Relaxed structures from a DFT study of the etch step CF3I(g) → CF3 (on 1 Al and 1 O) + I (on 2 Al) (CF3I breaking its C-I bond) on bare α-Al2O3(1-102)

They can include metastable forms, forms that only their symmetry keeps from distorting, and reference structures, such as a clean host or a free molecule. Many lattices were held, and may come from another functional. Learned potentials proposed many of the starting structures, and made any amorphous part.

A slab (60 Al, 1 C, 3 F, 1 I and 90 O atoms), relaxed in r2SCAN+rVV10 with the first 50 atoms held:
155
Lattice="10.7983 0 0 0.6738 11.2722 0 0 0 27.5" pbc="T T F"
O 1.942 0.214 6
O 6.597 0.615 6
O 8.556 2.468 6
O 2.412 2.869 6
O 4.371 4.723 6
O 9.026 5.123 6
O 10.985 6.977 6
O 4.841 7.378 6
O 6.8 9.231 6
O 0.657 9.632 6
Al 8.32 0.701 6.405
Al 1.066 1.7 6.405
Al 4.136 2.955 6.405
Al 7.68 3.955 6.405
Al 10.75 5.21 6.405
Al 3.495 6.209 6.405
Al 6.565 7.464 6.405
Al 10.109 8.464 6.405
Al 2.38 9.719 6.405
Al 5.924 10.718 6.405
O 10.227 0.906 6.92
O 4.373 1.151 6.92
O 6.042 3.16 6.92
O 10.987 3.405 6.92
O 1.858 5.415 6.92
O 6.802 5.66 6.92
O 8.472 7.669 6.92
O 2.617 7.914 6.92
O 4.287 9.924 6.92
O 9.231 10.169 6.92
Al 2.884 0.315 7.686
Al 6.163 1.457 7.686
Al 9.498 2.569 7.686
Al 1.979 3.712 7.686
Al 5.314 4.824 7.686
Al 8.592 5.966 7.686
Al 1.129 7.078 7.686
Al 4.408 8.221 7.686
Al 7.743 9.333 7.686
Al 11.021 10.475 7.686
O 7.975 1.323 8.135
O 1.775 1.754 8.135
O 3.791 3.577 8.135
O 8.389 4.008 8.135
O 10.404 5.831 8.135
O 4.204 6.263 8.135
O 6.22 8.086 8.135
O 10.818 8.517 8.135
O 2.035 10.34 8.135
O 6.633 10.772 8.135
O 5.487 1.725 9.412
O 10.093 2.151 9.412
O 1.302 3.979 9.411
O 5.909 4.405 9.412
O 7.915 6.233 9.412
O 1.725 6.661 9.411
O 3.731 8.488 9.412
O 8.338 8.915 9.412
O 10.344 10.743 9.412
O 4.154 11.169 9.411
Al 8.593 0.929 9.804
Al 1.105 2.053 9.804
Al 4.408 3.182 9.804
Al 7.719 4.306 9.804
Al 11.022 5.435 9.803
Al 3.535 6.56 9.803
Al 6.837 7.69 9.803
Al 10.148 8.815 9.803
Al 2.653 9.945 9.803
Al 5.964 11.07 9.804
O 7.095 0.096 10.496
O 1.234 0.344 10.494
O 2.91 2.35 10.496
O 7.848 2.599 10.498
O 9.524 4.604 10.496
O 3.663 4.853 10.497
O 5.339 6.858 10.496
O 10.276 7.107 10.495
O 1.154 9.113 10.495
O 6.093 9.362 10.496
Al 3.039 0.641 11.184
Al 6.349 1.768 11.188
Al 9.654 2.896 11.19
Al 2.166 4.021 11.19
Al 5.468 5.149 11.189
Al 8.778 6.275 11.185
Al 1.283 7.404 11.185
Al 4.594 8.529 11.185
Al 7.898 9.66 11.186
Al 11.208 10.785 11.185
O 4.85 0.543 11.579
O 9.457 0.971 11.58
O 0.665 2.796 11.575
O 5.27 3.224 11.581
O 7.279 5.05 11.581
O 1.087 5.48 11.575
O 3.093 7.306 11.579
O 7.701 7.733 11.579
O 9.707 9.562 11.579
O 3.516 9.986 11.577
O 2.367 0.936 12.852
O 6.968 1.371 12.858
O 8.984 3.191 12.862
O 2.778 3.629 12.863
O 4.796 5.449 12.857
O 9.395 5.879 12.854
O 0.611 7.703 12.854
O 5.211 8.134 12.855
O 7.227 9.957 12.856
O 1.026 10.387 12.855
Al 5.446 0.127 13.304
Al 8.783 1.244 13.308
Al 1.262 2.386 13.302
Al 4.585 3.494 13.309
Al 7.877 4.631 13.307
Al 0.41 5.742 13.3
Al 3.686 6.886 13.304
Al 7.022 8.002 13.303
Al 10.303 9.144 13.304
Al 2.838 10.253 13.3
O 10.57 1.543 14.071
O 4.717 1.787 14.069
O 6.383 3.8 14.072
O 0.529 4.04 14.051
O 2.196 6.057 14.068
O 7.144 6.299 14.068
O 8.812 8.31 14.068
O 2.96 8.552 14.068
O 4.628 10.561 14.068
O 9.576 10.808 14.071
Al 3.079 0.988 14.572
Al 6.623 1.996 14.582
Al 9.7 3.251 14.6
Al 2.425 4.255 14.614
Al 5.507 5.502 14.581
Al 9.047 6.505 14.575
Al 1.321 7.755 14.578
Al 4.864 8.756 14.58
Al 7.936 10.012 14.581
Al 0.682 11.012 14.579
O 6.387 0.227 14.993
O 8.345 2.083 14.996
O 2.203 2.471 14.983
O 4.16 4.333 14.993
O 8.814 4.739 14.99
O 10.769 6.589 14.991
O 4.63 6.989 14.991
O 6.588 8.845 14.99
O 11.245 9.244 14.989
O 2.406 11.095 14.991
F 1.623 4.679 16.647
F 10.799 3.205 16.809
C 0.951 3.854 17.505
F 0.35 4.637 18.378
I 2.284 2.489 18.459

A slab (60 Al, 1 C, 3 F, 1 I and 90 O atoms), relaxed in r2SCAN+rVV10 with the first 50 atoms held:
155
Lattice="10.7983 0 0 0.6738 11.2722 0 0 0 27.5" pbc="T T F"
O 1.942 0.214 6
O 6.597 0.615 6
O 8.556 2.468 6
O 2.412 2.869 6
O 4.371 4.723 6
O 9.026 5.123 6
O 10.985 6.977 6
O 4.841 7.378 6
O 6.8 9.231 6
O 0.657 9.632 6
Al 8.32 0.701 6.405
Al 1.066 1.7 6.405
Al 4.136 2.955 6.405
Al 7.68 3.955 6.405
Al 10.75 5.21 6.405
Al 3.495 6.209 6.405
Al 6.565 7.464 6.405
Al 10.109 8.464 6.405
Al 2.38 9.719 6.405
Al 5.924 10.718 6.405
O 10.227 0.906 6.92
O 4.373 1.151 6.92
O 6.042 3.16 6.92
O 10.987 3.405 6.92
O 1.858 5.415 6.92
O 6.802 5.66 6.92
O 8.472 7.669 6.92
O 2.617 7.914 6.92
O 4.287 9.924 6.92
O 9.231 10.169 6.92
Al 2.884 0.315 7.686
Al 6.163 1.457 7.686
Al 9.498 2.569 7.686
Al 1.979 3.712 7.686
Al 5.314 4.824 7.686
Al 8.592 5.966 7.686
Al 1.129 7.078 7.686
Al 4.408 8.221 7.686
Al 7.743 9.333 7.686
Al 11.021 10.475 7.686
O 7.975 1.323 8.135
O 1.775 1.754 8.135
O 3.791 3.577 8.135
O 8.389 4.008 8.135
O 10.404 5.831 8.135
O 4.204 6.263 8.135
O 6.22 8.086 8.135
O 10.818 8.517 8.135
O 2.035 10.34 8.135
O 6.633 10.772 8.135
O 5.485 1.73 9.412
O 10.091 2.152 9.407
O 1.307 3.978 9.41
O 5.901 4.402 9.419
O 7.912 6.227 9.412
O 1.728 6.656 9.416
O 3.736 8.49 9.409
O 8.339 8.909 9.408
O 10.346 10.745 9.407
O 4.152 11.18 9.411
Al 8.588 0.922 9.799
Al 1.105 2.055 9.793
Al 4.409 3.186 9.807
Al 7.711 4.31 9.802
Al 11.025 5.434 9.803
Al 3.544 6.568 9.811
Al 6.832 7.684 9.806
Al 10.149 8.808 9.802
Al 2.664 9.951 9.803
Al 5.959 11.07 9.803
O 7.094 0.094 10.492
O 1.237 0.359 10.507
O 2.91 2.361 10.52
O 7.844 2.6 10.494
O 9.523 4.603 10.492
O 3.661 4.852 10.518
O 5.339 6.85 10.499
O 10.282 7.098 10.497
O 1.158 9.115 10.482
O 6.092 9.361 10.493
Al 3.041 0.649 11.221
Al 6.344 1.769 11.183
Al 9.635 2.896 11.17
Al 2.178 4.02 11.202
Al 5.464 5.148 11.215
Al 8.777 6.271 11.19
Al 1.297 7.411 11.181
Al 4.601 8.536 11.204
Al 7.899 9.649 11.178
Al 11.208 10.78 11.171
O 0.656 2.806 11.547
O 4.855 0.549 11.573
O 9.458 0.972 11.572
O 5.258 3.219 11.602
O 7.279 5.038 11.587
O 1.098 5.463 11.589
O 3.1 7.321 11.577
O 7.695 7.722 11.575
O 9.71 9.555 11.559
O 3.509 10.001 11.564
O 6.962 1.382 12.849
O 0.612 7.698 12.839
O 7.245 9.947 12.838
O 1.028 10.379 12.828
O 2.4 0.972 12.923
O 9.007 3.185 12.86
O 4.784 5.445 12.875
O 9.406 5.858 12.851
O 5.2 8.129 12.872
O 2.75 3.563 12.958
Al 1.239 2.344 13.19
Al 5.47 0.101 13.279
Al 8.772 1.24 13.29
Al 4.595 3.456 13.349
Al 7.88 4.617 13.317
Al 0.409 5.756 13.293
Al 3.746 6.973 13.321
Al 6.987 7.996 13.31
Al 10.303 9.128 13.278
Al 2.844 10.246 13.293
O 2.215 6.113 14.033
O 8.833 8.29 14.041
O 4.649 10.517 13.956
O 9.587 10.81 14.039
O 10.612 1.549 14.06
O 4.708 1.762 14.137
O 6.386 3.779 14.091
O 0.611 3.979 14.103
O 7.156 6.276 14.069
O 2.953 8.562 14.087
Al 0.662 10.991 14.549
Al 6.627 1.966 14.601
Al 9.712 3.226 14.603
Al 2.442 4.435 14.596
Al 5.51 5.502 14.59
Al 9.056 6.5 14.576
Al 1.327 7.775 14.574
Al 7.961 9.983 14.568
Al 3.237 0.734 14.805
Al 4.868 8.811 14.829
O 2.366 11.083 14.94
O 6.416 0.198 14.951
O 8.363 2.059 14.981
O 4.154 4.32 14.991
O 8.846 4.721 14.985
O 10.793 6.567 14.968
O 4.645 6.987 15.021
O 6.643 8.808 14.969
O 11.218 9.236 14.968
O 2.341 2.366 15.404
C 1.83 2.761 16.522
F 1.853 4.234 16.474
F 0.515 2.499 16.696
I 4.566 10.491 17.117
F 2.462 2.445 17.622

A slab (60 Al, 1 C, 3 F, 1 I and 90 O atoms), relaxed in r2SCAN+rVV10 with the first 50 atoms held:
155
Lattice="10.7983 0 0 0.6738 11.2722 0 0 0 27.5" pbc="T T F"
O 1.942 0.214 6
O 6.597 0.615 6
O 8.556 2.468 6
O 2.412 2.869 6
O 4.371 4.723 6
O 9.026 5.123 6
O 10.985 6.977 6
O 4.841 7.378 6
O 6.8 9.231 6
O 0.657 9.632 6
Al 8.32 0.701 6.405
Al 1.066 1.7 6.405
Al 4.136 2.955 6.405
Al 7.68 3.955 6.405
Al 10.75 5.21 6.405
Al 3.495 6.209 6.405
Al 6.565 7.464 6.405
Al 10.109 8.464 6.405
Al 2.38 9.719 6.405
Al 5.924 10.718 6.405
O 10.227 0.906 6.92
O 4.373 1.151 6.92
O 6.042 3.16 6.92
O 10.987 3.405 6.92
O 1.858 5.415 6.92
O 6.802 5.66 6.92
O 8.472 7.669 6.92
O 2.617 7.914 6.92
O 4.287 9.924 6.92
O 9.231 10.169 6.92
Al 2.884 0.315 7.686
Al 6.163 1.457 7.686
Al 9.498 2.569 7.686
Al 1.979 3.712 7.686
Al 5.314 4.824 7.686
Al 8.592 5.966 7.686
Al 1.129 7.078 7.686
Al 4.408 8.221 7.686
Al 7.743 9.333 7.686
Al 11.021 10.475 7.686
O 7.975 1.323 8.135
O 1.775 1.754 8.135
O 3.791 3.577 8.135
O 8.389 4.008 8.135
O 10.404 5.831 8.135
O 4.204 6.263 8.135
O 6.22 8.086 8.135
O 10.818 8.517 8.135
O 2.035 10.34 8.135
O 6.633 10.772 8.135
O 5.487 1.724 9.411
O 10.094 2.151 9.412
O 1.302 3.978 9.412
O 5.909 4.406 9.411
O 7.916 6.233 9.411
O 1.724 6.661 9.411
O 3.731 8.488 9.411
O 8.338 8.915 9.412
O 10.345 10.743 9.412
O 4.152 11.17 9.412
Al 8.592 0.928 9.804
Al 1.106 2.051 9.804
Al 4.409 3.18 9.804
Al 7.719 4.305 9.804
Al 11.022 5.436 9.803
Al 3.535 6.561 9.803
Al 6.837 7.69 9.803
Al 10.149 8.816 9.804
Al 2.654 9.947 9.804
Al 5.963 11.072 9.804
O 7.095 0.096 10.498
O 1.235 0.345 10.5
O 2.91 2.349 10.497
O 7.848 2.598 10.497
O 9.524 4.604 10.496
O 3.663 4.853 10.495
O 5.339 6.859 10.495
O 10.277 7.107 10.496
O 1.155 9.114 10.496
O 6.093 9.362 10.495
Al 3.039 0.642 11.194
Al 6.351 1.766 11.193
Al 9.654 2.894 11.188
Al 2.165 4.021 11.186
Al 5.468 5.15 11.185
Al 8.779 6.275 11.185
Al 1.284 7.405 11.185
Al 4.594 8.531 11.185
Al 7.897 9.66 11.185
Al 11.208 10.786 11.189
O 4.85 0.544 11.577
O 9.454 0.97 11.582
O 0.666 2.796 11.58
O 5.273 3.225 11.577
O 7.278 5.053 11.578
O 1.087 5.479 11.578
O 3.093 7.307 11.578
O 7.701 7.732 11.577
O 9.708 9.561 11.58
O 3.516 9.987 11.578
O 2.373 0.933 12.872
O 6.961 1.375 12.868
O 8.98 3.194 12.855
O 2.784 3.625 12.853
O 4.796 5.449 12.854
O 9.394 5.88 12.855
O 0.612 7.703 12.854
O 5.212 8.129 12.853
O 7.225 9.955 12.854
O 1.031 10.388 12.858
Al 5.446 0.133 13.305
Al 8.769 1.241 13.308
Al 1.265 2.375 13.307
Al 4.596 3.488 13.303
Al 7.87 4.632 13.304
Al 0.407 5.747 13.302
Al 3.688 6.889 13.303
Al 7.023 7.998 13.301
Al 10.303 9.142 13.303
Al 2.847 10.264 13.308
O 10.57 1.543 14.067
O 4.718 1.787 14.062
O 6.382 3.804 14.069
O 0.528 4.047 14.064
O 2.197 6.056 14.068
O 7.146 6.298 14.07
O 8.812 8.307 14.067
O 2.961 8.554 14.072
O 4.628 10.554 14.058
O 9.574 10.805 14.069
Al 3.093 0.999 14.622
Al 6.612 2.002 14.623
Al 9.693 3.247 14.577
Al 2.433 4.251 14.574
Al 5.506 5.501 14.578
Al 9.049 6.5 14.58
Al 1.322 7.758 14.578
Al 4.868 8.756 14.575
Al 7.937 10.006 14.573
Al 0.677 11.013 14.576
O 6.387 0.216 14.992
O 8.351 2.077 14.99
O 2.19 2.49 14.984
O 4.156 4.335 14.99
O 8.815 4.733 14.992
O 10.772 6.591 14.991
O 4.631 6.989 14.99
O 6.59 8.84 14.991
O 11.244 9.244 14.992
O 2.399 11.097 15.011
F 5.961 2.485 16.67
I 3.898 0.533 17.412
C 5.733 1.631 17.721
F 6.775 0.84 17.845
F 5.629 2.394 18.798

A slab (60 Al, 1 C, 3 F, 1 I and 90 O atoms), relaxed in r2SCAN+rVV10 with the first 50 atoms held:
155
Lattice="10.7983 0 0 0.6738 11.2722 0 0 0 27.5" pbc="T T F"
O 1.942 0.214 6
O 6.597 0.615 6
O 8.556 2.468 6
O 2.412 2.869 6
O 4.371 4.723 6
O 9.026 5.123 6
O 10.985 6.977 6
O 4.841 7.378 6
O 6.8 9.231 6
O 0.657 9.632 6
Al 8.32 0.701 6.405
Al 1.066 1.7 6.405
Al 4.136 2.955 6.405
Al 7.68 3.955 6.405
Al 10.75 5.21 6.405
Al 3.495 6.209 6.405
Al 6.565 7.464 6.405
Al 10.109 8.464 6.405
Al 2.38 9.719 6.405
Al 5.924 10.718 6.405
O 10.227 0.906 6.92
O 4.373 1.151 6.92
O 6.042 3.16 6.92
O 10.987 3.405 6.92
O 1.858 5.415 6.92
O 6.802 5.66 6.92
O 8.472 7.669 6.92
O 2.617 7.914 6.92
O 4.287 9.924 6.92
O 9.231 10.169 6.92
Al 2.884 0.315 7.686
Al 6.163 1.457 7.686
Al 9.498 2.569 7.686
Al 1.979 3.712 7.686
Al 5.314 4.824 7.686
Al 8.592 5.966 7.686
Al 1.129 7.078 7.686
Al 4.408 8.221 7.686
Al 7.743 9.333 7.686
Al 11.021 10.475 7.686
O 7.975 1.323 8.135
O 1.775 1.754 8.135
O 3.791 3.577 8.135
O 8.389 4.008 8.135
O 10.404 5.831 8.135
O 4.204 6.263 8.135
O 6.22 8.086 8.135
O 10.818 8.517 8.135
O 2.035 10.34 8.135
O 6.633 10.772 8.135
O 5.486 1.725 9.411
O 10.095 2.152 9.412
O 1.302 3.979 9.412
O 5.909 4.406 9.411
O 7.915 6.233 9.412
O 1.725 6.661 9.412
O 3.732 8.487 9.412
O 8.338 8.914 9.412
O 10.345 10.742 9.411
O 4.152 11.169 9.412
Al 8.593 0.927 9.803
Al 1.107 2.051 9.804
Al 4.408 3.182 9.803
Al 7.719 4.306 9.804
Al 11.022 5.436 9.804
Al 3.536 6.562 9.805
Al 6.835 7.69 9.804
Al 10.149 8.815 9.803
Al 2.655 9.946 9.804
Al 5.962 11.069 9.803
O 7.095 0.095 10.493
O 1.235 0.345 10.498
O 2.911 2.35 10.497
O 7.849 2.598 10.495
O 9.524 4.604 10.495
O 3.664 4.853 10.496
O 5.339 6.859 10.499
O 10.277 7.107 10.496
O 1.155 9.113 10.494
O 6.091 9.361 10.497
Al 3.038 0.642 11.194
Al 6.35 1.765 11.184
Al 9.655 2.896 11.185
Al 2.166 4.021 11.186
Al 5.468 5.15 11.188
Al 8.778 6.276 11.185
Al 1.287 7.405 11.185
Al 4.594 8.531 11.194
Al 7.897 9.658 11.184
Al 11.209 10.784 11.185
O 4.85 0.543 11.576
O 9.458 0.97 11.578
O 0.667 2.796 11.58
O 5.274 3.225 11.577
O 7.278 5.052 11.579
O 1.088 5.478 11.578
O 3.095 7.308 11.581
O 7.698 7.732 11.579
O 9.707 9.56 11.576
O 3.516 9.989 11.581
O 2.376 0.939 12.869
O 6.97 1.368 12.853
O 8.981 3.194 12.854
O 2.785 3.625 12.855
O 4.796 5.445 12.859
O 9.396 5.879 12.854
O 0.614 7.7 12.854
O 5.204 8.136 12.868
O 7.224 9.958 12.851
O 1.026 10.385 12.852
Al 5.437 0.123 13.301
Al 8.78 1.239 13.3
Al 1.267 2.374 13.307
Al 4.595 3.488 13.301
Al 7.874 4.635 13.304
Al 0.41 5.748 13.302
Al 3.696 6.898 13.311
Al 7.014 8.001 13.305
Al 10.305 9.14 13.299
Al 2.844 10.261 13.311
O 10.567 1.546 14.068
O 4.724 1.79 14.057
O 6.384 3.799 14.07
O 0.532 4.045 14.066
O 2.202 6.055 14.07
O 7.147 6.296 14.069
O 8.816 8.307 14.062
O 2.96 8.552 14.08
O 4.629 10.561 14.07
O 9.575 10.808 14.065
Al 3.089 0.988 14.624
Al 6.62 1.991 14.574
Al 9.693 3.249 14.577
Al 2.436 4.254 14.573
Al 5.508 5.499 14.58
Al 9.05 6.504 14.577
Al 1.323 7.759 14.581
Al 4.861 8.762 14.623
Al 7.941 10.008 14.568
Al 0.674 11.009 14.573
O 6.388 0.22 14.99
O 8.343 2.08 14.99
O 2.197 2.49 14.994
O 4.16 4.326 14.999
O 8.817 4.735 14.99
O 10.774 6.589 14.991
O 4.636 6.982 14.998
O 6.6 8.839 14.983
O 11.238 9.243 14.989
O 2.39 11.095 14.986
F 4.315 9.383 16.759
I 3.884 0.941 17.462
F 6.223 9.829 17.709
C 4.939 10.104 17.736
F 4.424 9.7 18.888
